formula & symmetry & case & method & remark & result \\
\hline
ordered Sn₀.₅Ge₀.₅Se₂ & - & Sb_Sn in a sheet, 16.7% Sb & DFT-PBEsol & - & N(E) within ~0.4 eV of EF 0.217 states/eV per atom \\
Sr2MgAu4Ge3 & C222 & Ga substituting for Ge (4-fold site), 1 in 9 & DFT-HSE06 & - & N(E) within ~0.4 eV of EF 0.364 states/eV per atom \\
Ba2ZnIn & I4/mmm & - & DFT-PBEsol & - & N(E) within ~0.4 eV of EF 0.726 states/eV per atom; G_VRH 16.41 GPa; VRH-averaged elastic modulus E 40.58 GPa; C11 51.04 GPa; C12 7.55 GPa; C13 18.39 GPa \\
HfTiMoC₂N & Imm2 & - & DFT-r2SCAN & - & N(E) within ~0.4 eV of EF 0.353 states/eV per atom; energy of mixing ΔE_mix (reference states: Hf₂MoC₂N and Ti₂MoC₂N, both in space group Imm2) 2.612 meV atom⁻¹ \\
CaZnIn2N2 & Imma & - & GAM & doubtful & N(E) within ~0.4 eV of EF 0.219 states/eV per atom \\
YAlSn₂ & P4/mmm & Al_Sn[0], 32-atom cell & DFT-r2SCAN & - & N(E) within ~0.4 eV of EF 0.447 states/eV per atom \\
ZrNi₂Si₂ & I4/mmm & Ga_Ni, 1 in 10 & mBEEF & - & N(E) within ~0.4 eV of EF 0.447 states/eV per atom \\
Pt₂CuZn & R3̄m & v_Zn[0], 36-atom cell & BEEF-vdW & - & N(E) within ~0.4 eV of EF 0.466 states/eV per atom \\
Mo₃Cr & P4/mmm & Nb_Mo (14-fold site), 1 in 24 & DFT-PBEsol & - & N(E) within ~0.4 eV of EF 0.717 states/eV per atom \\
Y₃Zn₁₁ & C2/m & - & DFT-PBEsol & - & N(E) within ~0.4 eV of EF 0.462 states/eV per atom \\
Hf₃BSe₃ & P2₁/m & B_Se[0] (5-fold site), 28-atom cell & DFT-HSE06 & doubtful: the average over energy may be far from the value at the Fermi level itself, and can even change the other way & N(E) within ~0.4 eV of EF 0.184 states/eV per atom \\
NbTi₅C₆ & P3̄m1 & - & r2SCAN-L & - & N(E) within ~0.4 eV of EF 0.214 states/eV per atom \\
RuCo2Cu2Al5 & Amm2 & - & HSE12s & - & N(E) within ~0.4 eV of EF 0.171 states/eV per atom; degree of spin polarisation around EF 14.58 %; highest spin moment of any atom 1.858 μB \\
Fe2TlSe2 & I4/mmm & Cu substituting for Fe, 1 in 10 & DFT-PBEsol & - & N(E) within ~0.4 eV of EF 0.685 states/eV per atom; degree of spin polarisation around EF 5.90 %; net magnetic moment of the simulation cell (spin only) 23.52 μB; highest spin moment of any atom 2.477 μB \\
Ca2Zn7Al & P-4m2 & - & HSE12s & - & N(E) within ~0.4 eV of EF 0.423 states/eV per atom \\
rock salt indium monoselenide & Fm3̄m & Re_In, 1 in 16 & DFT-HSE06 & - & N(E) within ~0.4 eV of EF 0.338 states/eV per atom \\
PdGaAl & I4mm & Sn_Ga, 1 in 9 & DFT-PBEsol & - & N(E) within ~0.4 eV of EF 0.235 states/eV per atom \\
Sr₂RuRhGe₂ & P4̄m2 & v_Ru[0], 24-atom cell & DFT-PBEsol & - & N(E) within ~0.4 eV of EF 0.587 states/eV per atom \\
LaAuBi₂ & P4/nmm & Lu_La, 1 in 8 & DFT-HSE06 & - & N(E) within ~0.4 eV of EF 0.309 states/eV per atom \\
barium disilicide (BaSi₂) & P6/mmm & - & r2SCAN+rVV10 & - & N(E) within ~0.4 eV of EF 0.517 states/eV per atom \\
ordered In₀.₅Al₀.₅As & Amm2 & - & HSEsol & - & N(E) within ~0.4 eV of EF 0.285 states/eV per atom \\
YZn₆Ga₂ & P4/mmm & - & DFT-PBEsol & - & N(E) within ~0.4 eV of EF 0.251 states/eV per atom \\
AgCu₄Bi & F4̄3m & Pt_Ag, 1 in 4 & rev-vdW-DF2 & doubtful & N(E) within ~0.4 eV of EF 0.304 states/eV per atom \\
VMnRuCo & F-43m & Cu substituting for Mn, 1 in 8 & DFT-PBEsol & - & N(E) within ~0.4 eV of EF 0.831 states/eV per atom; degree of spin polarisation around EF 37.62 %; net magnetic moment of the simulation cell (spin only) 32.85 μB; highest spin moment of any atom 3.051 μB \\